Simulation summary

According to ωB97M-V/SMD//B3LYP-D4, the aqueous cleavage of the Al-As bond of Al(OH)2(H2O)-AsH2 (a cluster model of AlAs) by HBr (3 further explicit waters, etchant at 1 mol/L, its parts already together, direct path with no adduct) (remark: this method missed its lab check; includes the metal's uptake of water; the metal may hold too few waters) has a Gibbs energy of the reactant complex relative to the separated reactants (25 °C) of -26.1 kJ/mol, a Gibbs energy of the first transition state relative to the separated reactants (H transfer, 25 °C) of 26.3 kJ/mol, a Gibbs energy of the intermediate relative to the separated reactants (with the bond whole and no new group other than water on the metal, 25 °C) of -73.6 kJ/mol, a Gibbs energy of the second transition state relative to the separated reactants (Al-Br forms and Al-As breaks, 25 °C) of -31.2 kJ/mol and a Gibbs energy of the product complex relative to the separated reactants (25 °C) of -83.4 kJ/mol.
At the LC-ωPBE-D3(BJ)/SMD//B3LYP-D4 level, acidic H₃O⁺-promoted hydrolysis of GeH(GeH₃)(OH)-GeH₃ in water breaking the Ge-Ge bond (cluster model of Ge) (3 further explicit waters, etchant at 1 mol/L, direct path with no adduct) (remark: this method missed its lab check; probably too high, as the hydronium must stay beside the bond) shows a Gibbs energy of the reactant complex relative to the separated reactants (25 °C) of 18.7 kJ/mol, a Gibbs energy of the transition state relative to the separated reactants (Ge-O forms, Ge-Ge breaks and H transfer, 25 °C) of 184.0 kJ/mol and a Gibbs energy of the product complex relative to the separated reactants (25 °C) of 23.4 kJ/mol.